Computed values

When SnAgAsTe₃ (No. 11) is calculated with PBEsol, the calculated widest gap near the Fermi level is 0.307 eV and the calculated gap between filled and empty levels is 0.307 eV.
We ran r2SCAN on the double perovskite TiNiLa₂O₆(010) surface (11.1 Å film) and found that its surface energy is 1.3 J/m².
We ran r2SCAN on the (110) surface plane of Pd₂AgSn intermetallic (No. 225) (6.8 Å film) and found that its surface energy is 1.0 J/m².
We ran HSE06 on CsK₄H₅ (cesium potassium hydride) (No. 12) and found that its calculated band gap is 3.9 eV.
We ran HSE06 on the (112̄0) surface plane of Pd₂Cu₇ intermetallic (No. 162) (4.5 Å film) and found that its calculated band gap is 0.0 eV.
When CaIrO3-type magnesium metasilicate is calculated with r²SCAN0, the calculated widest gap near the Fermi level is 8.437 eV and the calculated gap between filled and empty levels is 8.437 eV. Measurements on MgSiO3 (enstatite, Pbca) find a band gap of 8.8 eV (300 K, normal-incidence specular reflectance).
We ran PBEsol on AgAu₇Sn₈Sb₈ (silver gold tin antimonide) (No. 1) (remark: doubtful: the cell and its end members may not have kept one structure) and found that its energy of mixing from AuSnSb and AgSnSb in the Pbca structure is 3.528 meV/atom.
We ran PBEsol+SOC on Au substituting for Mg (AuMg) (site 2 of 2) in Mg₃Zn₅O₈ (magnesium zinc oxide) (No. 42) (1 in 6) and found that its net spin moment of the cell is 0.910 μB, its largest spin moment on one atom is 0.395 μB and its largest orbital moment on one atom, in size is 0.199 μB.
When Ag2CuAl4 (Imm2) is calculated with HISS, the density of states within about 0.4 eV of the Fermi level is 0.272 states/eV per atom.
We ran HSE06 on Cd substituting for Cu (CdCu) in infinite-layer CuCaO₂ (25% Cd) and found that its density of states within about 0.4 eV of the Fermi level is 0.120 states/eV per atom.
When Ba₂IrPdIn₄ intermetallic (No. 38) is calculated with PBEsol, the formation energy is -0.5 eV per atom.
We ran rMS-RPBEl on the (001) surface plane of Ca₂MgO₃ (calcium magnesium oxide) (No. 71) (14.6 Å film) and found that its ionization energy is 3.1 eV.
When the (100) surface of SrMg2O3 (Immm) (8.3 Å film) is calculated with HISS+SOC (remark: doubtful: it includes the strain energy of another functional's geometry), the surface energy is 1.6 J/m².
We ran r2SCAN on hexagonal magnesium diboride and found that its density of states within about 0.2 eV of the Fermi level is 0.218 states/eV per atom and its mean Fermi velocity is 8.712 10⁵ m/s.
We ran PBEsol on SrZnIn₂Sn intermetallic (No. 107) and found that its volume is 26 Å³ per atom.
We ran PBEsol on Au₃Ag₂ intermetallic (No. 139) (remark: without LO-TO splitting) and found that its highest zone-center phonon is 162 cm⁻¹.
When cubic perovskite FeBaO₃ is calculated with vdW-DF-cx (remark: doubtful), the spin polarisation near the Fermi level is -22.03 %.
We ran r²SCAN+rVV10 on Sc₄Co₂Cu intermetallic (No. 166) and found that its formation energy is -0.2 eV per atom.
We ran r²SCAN+rVV10 on Pb substituting for Ni in ilmenite NiTiO3 (R-3) (1 in 8) (remark: not the ground state; doubtful: it includes the strain energy of another functional's geometry) and found that its substitution energy is 1.7 eV.
We ran r2SCAN on a neutral Tc vacancy in Cs2TcBr4I2 (I4/mmm) (36-atom cell) and found that its mean outward shift of the defect site's first shell of neighbours is -0.028 Å and its largest shift of a host atom is 1.692 Å.
When YMnFeGe2 (I-4m2) is calculated with PBEsol, the magnetic moment is 0.6 μB per atom.
When Cu substituting for Ni (CuNi) in Ru₃IrNiAl₅ intermetallic (No. 99) (1 in 4) is calculated with r2SCAN, the lattice constant a is 2.987 Å, the lattice constant c is 14.63 Å, the mean distance from the doped site to its 14 nearest neighbours is 2.731 Å and the change in volume per atom is 0.424 %.
When the TlPS₃(110) surface (No. 71) (15.4 Å film) is calculated with HSE06, the surface energy is 0.0 J/m².
We ran r²SCANh on the neutral H self-interstitial (Hᵢ) in Fr₂MgH₄ (francium magnesium hydride) (No. 139) (35-atom cell) and found that its calculated widest gap near the Fermi level is 2.389 eV, its calculated gap between filled and empty levels is 1.478 eV and its net spin moment of the cell is 1 μB.
When vanadium substituting for Nb in ilmenite-type LN (1 in 8) is calculated with HSE06, the calculated widest gap near the Fermi level is 4.829 eV and the calculated gap between filled and empty levels is 4.829 eV. Experiment gives undoped LiNbO3 (ferroelectric, R3c) an optical gap of 3.78 eV (direct, optical absorption).
When the (100) surface plane of Mg₆RhAg intermetallic (No. 139) (11.4 Å film) is calculated with rev-vdW-DF2 (remark: doubtful: it includes the strain energy of another functional's geometry), the surface energy is 1.0 J/m².
We ran r2SCAN on Sn substituting for In (site 2 of 2) in CdIn2Se4 (Fmm2) (1 in 8) and found that its substitution energy is 1.4 eV.
We ran PBEsol on CuRuCaSrO₆ (No. 146) (remark: doubtful: the cell and its end members may not have kept one structure) and found that its energy of mixing from Ca2RuCuO6 and Sr2RuCuO6 in the R3 structure is 8.554 meV/atom.
We ran HISS on the (110) surface plane of Ca₂MgWN₄ (calcium magnesium tungsten nitride) (No. 31) (9.5 Å film) and found that its electron affinity is 1.2 eV.
When a neutral Sn vacancy defect (VSn) in Ba₅Sn₂Bi intermetallic (No. 140) (32-atom cell) is calculated with HSE06, the density of states within about 0.4 eV of the Fermi level is 0.483 states/eV per atom.
We ran HSE06 on the (110) surface of LaZrTe3 (C2/m) (7.8 Å film) and found that its calculated smallest direct gap is 0.531 eV.
When the (110) surface plane of MnFeCoPd intermetallic (No. 99) (5.8 Å film) is calculated with r2SCAN, the calculated band gap is 0.0 eV.